## amorphous multicomponent oxide with In, Ga and Zn cations in a mole ratio of 3:2:1, O atom (neighbours Ga at 1.89 Å (which has 4 O), In at 2.22 Å (6 O), Zn at 2.25 Å (5 O), In at 2.46 Å (6 O), In at 2.54 Å (4 O); 3.01 Å from the defect) at an O vacancy (charge 0; the missing O was bonded to 1 In, 1 Ga and 1 Zn; nearest metals In at 1.8 Å, Ga at 2.5 Å, Zn at 2.6 Å, Zn at 2.7 Å and In at 3.3 Å)
LAK ΔSCF on r2SCAN geometries results
remark: not checked against measurements; a learned potential made the glass; it may ionize in a larger cell
core-level O 1s binding-energy shift (relative to its element's mean in the defect-free film): -0.40 eV

## SiO<sub>2</sub> on (110) silicon, O atom (bonded to 2 Si at 1.62 to 1.68 Å with an angle of 140°; 2.7 Å from the defect's centre; 0.3 Å into the Si from the interface) at a Si vacancy (charge -2; 2.9 Å into the Si from the interface) in a stack
PBEsol ΔSCF on HSE06 geometries results
remark: atoms' shifts narrowly missed their lab check; one small model of the interface; includes this model's interface dipole
core-level O 1s binding-energy shift (relative to the mean line inside the amorphous SiO2 without the defect): -1.66 eV
initial-state part of the O 1s shift (relative to the mean line inside the amorphous SiO2 without the defect): -0.43 eV
final-state (screening) part of the O 1s shift (relative to the mean line inside the amorphous SiO2 without the defect): -1.23 eV

## Ge(100)-(2×1):H with H–Ge–Ge–H dimers, O atom (in HO3; bonded to O, and to Ge of the surface) of reacted O3 (turned into HO3 (with H from the slab, on Ge)), adsorption density 0.78 nm⁻²
r2SCAN ΔSCF on r2SCAN+rVV10 geometries results
remark: not checked against measurements; other products may be lower; less sure, as electrons probably drifted into a level that the hole pulls down
core-level O 1s binding-energy shift (relative to O bonded to O in gaseous O3): -5.24 eV
final-state (screening) part of the O 1s shift (relative to O bonded to O in gaseous O3): -3.26 eV

## all-amorphous Al<sub>2</sub>O<sub>3</sub>-on-InGaZnO<sub>4</sub> stack, O atom (bonded to 2 Ga at 1.88 to 1.89 Å and 1 Zn at 1.94 Å; 3.2 Å from the defect's centre; 1.1 Å into the amorphous InGaZnO4 from the interface) at an O vacancy with added S (charge 0; 0.3 Å into the amorphous Al2O3 from the interface) in a stack
HSE06 ΔSCF results
remark: atoms' shifts narrowly missed their lab check; one small model of the interface; includes a wider rearrangement of the stack
core-level O 1s binding-energy shift (relative to the same atom without the defect): -0.26 eV

## α-alumina (R-3c), Y dopant on an Al site adjacent to a Zr dopant on an Al site (Y<sub>Al</sub>–Zr<sub>Al</sub>), charge +1, atom: O with 2 Al at 1.87 to 1.88 Å, 1 Zr at 2.12 Å and 1 Y at 2.35 Å, 2.1 Å from the defect
r2SCAN ΔSCF results
remark: such values missed their lab check
core-level O 1s binding-energy shift (relative to the perfect crystal): 0.07 eV
initial-state part of the O 1s shift (relative to the perfect crystal): 0.44 eV
final-state (screening) part of the O 1s shift (relative to the perfect crystal): -0.37 eV

## amorphous In-Ga-Zn oxide (In:Ga:Zn = 2:1:3), O atom (neighbours Zn at 1.94 Å (which has 3 O), Zn at 1.97 Å (3 O), Zn at 2.01 Å (4 O), Zn at 2.06 Å (4 O); 3.24 Å from the defect) at an O vacancy (charge 0; the missing O was bonded to 2 In and 2 Zn; nearest metals In at 1.3 Å, Zn at 2.1 Å, In at 2.4 Å, Zn at 3.1 Å and Zn at 3.1 Å)
r2SCAN ΔSCF results
remark: not checked against measurements; a learned potential made the glass
core-level O 1s binding-energy shift (relative to its element's mean in the defect-free film): 0.41 eV

## SiO2 on 3C-SiC(001), O atom (bonded to 2 Si at 1.60 to 1.63 Å with an angle of 120°; at the interface) in a stack
HSE06 ΔSCF results
remark: atoms' shifts narrowly missed their lab check; one small model of the interface
core-level O 1s binding-energy shift (relative to the mean line inside the amorphous SiO2): -0.83 eV

## TMS-silylated amorphous SiO<sub>2</sub> with 2.1 O-SiMe3 and 2.1 OH per nm², O atom (in O3; bonded to O, and to Si of the surface) of reacted O3 (turned into CH3O3 (with CH3 from the slab, on Si)), adsorption density 0.69 nm⁻²
PBEsol ΔSCF on r2SCAN+rVV10 geometries results
remark: not checked against measurements; one small patch, and a learned potential made the glass; the surface is metastable, as it has a lower form; other products may be lower
core-level O 1s binding-energy shift (relative to O bonded to O in gaseous O3): -4.30 eV

## a-InGaZnO<sub>4</sub> at a low density of 5.24 g/cm³, O atom (neighbours Ga at 1.85 Å (which has 4 O), In at 2.06 Å (4 O), In at 2.10 Å (4 O); 2.82 Å from the defect) at an O vacancy with one H 3.7 Å away (charge -1; as H on metal; the missing O was bonded to 1 In and 2 Zn; the metals nearest to the vacant site are In at 1.7 Å, Zn at 1.8 Å, Zn at 1.9 Å, Zn at 2.5 Å and Zn at 3.2 Å)
r2SCAN ΔSCF results
remark: not checked against measurements; a learned potential made the glass; metals trap two of the electrons, and in HSE06 such forms are almost never as stable as charge +1; without the cell's charged background, about 0.2 eV higher per unit of positive charge
core-level O 1s binding-energy shift (relative to its element's mean in the defect-free film): 0.29 eV

## amorphous multicomponent oxide with In, Ga and Zn cations in a mole ratio of 1:3:6, O atom (of those within 4 Å) whose 1s level changes most at interstitial H (charge -1)
LAK ΔSCF on r2SCAN geometries results
remark: not checked against measurements; a learned potential made the glass; without the cell's charged background, about 0.2 eV higher per unit of positive charge; some sites include a lasting rearrangement of the glass; most sites probably have a lower form
core-level O 1s binding-energy shift (relative to its element's mean in the defect-free film, mean over 32 sites): -0.26 eV
core-level O 1s binding-energy shift (relative to its element's mean in the defect-free film, lowest of 32 sites): -0.99 eV
core-level O 1s binding-energy shift (relative to its element's mean in the defect-free film, highest of 32 sites): 0.79 eV
core-level O 1s binding-energy shift (relative to its element's mean in the defect-free film, mean over the 5 sites where it's bonded to 2 Ga and 1 Zn): -0.07 eV
core-level O 1s binding-energy shift (relative to its element's mean in the defect-free film, mean over the 9 sites where it's bonded to 1 Ga and 2 Zn): -0.47 eV
core-level O 1s binding-energy shift (relative to its element's mean in the defect-free film, mean over the 7 sites where it's bonded to 1 Ga and 3 Zn): 0.01 eV

## amorphous In-Ga-Zn oxide (In:Ga:Zn = 1:1:4), O atom (neighbours Zn at 1.89 Å (which has 4 O), Zn at 1.94 Å (4 O), Zn at 1.95 Å (4 O)), defect-free, quenched sample 6
LAK ΔSCF on r2SCAN geometries results
remark: not checked against measurements; a learned potential made the glass
core-level O 1s binding-energy shift (relative to its element's mean in the defect-free film): -0.64 eV

## amorphous-Al<sub>2</sub>O<sub>3</sub>/β-Ga<sub>2</sub>O<sub>3</sub>(-201) stack, O atom (bonded to 3 Ga at 1.88 to 1.91 Å; 2.7 Å from the defect's centre; 1.0 Å into the β-Ga2O3 from the interface) at interstitial H (charge -1; 1.1 Å into the amorphous Al2O3 from the interface) in a stack
HSE06 ΔSCF results
remark: atoms' shifts narrowly missed their lab check; one small model of the interface; the glass has partly ordered
core-level O 1s binding-energy shift (relative to the mean line inside the β-Ga2O3 without the defect): -0.91 eV